DFT results

At the r2SCAN+rVV10 level, a parallel-plate capacitor of wurtzite-type AlN(0001) with both Pt(111) plates grounded (8 cation planes thick, fcc Pt strained to fit the film, abrupt single-domain model, with 1/3 H added for each outermost cation at its top interface, polarized toward the top interface, at the interface that the polarization points toward) (remark: not checked against measurements; an electrode reconstructed) shows an areal density of H(film)–Pt(electrode) contacts of 12.0 per nm², a shortest distance from a film hydrogen atom to an electrode platinum atom of 1.78 Å, an average H(film)–Pt(electrode) contact distance of 1.79 Å, an areal density of Al(film)–Pt(electrode) contacts of 24.0 per nm², a shortest distance from a film aluminum atom to an electrode platinum atom of 2.58 Å and an average Al(film)–Pt(electrode) contact distance of 2.75 Å.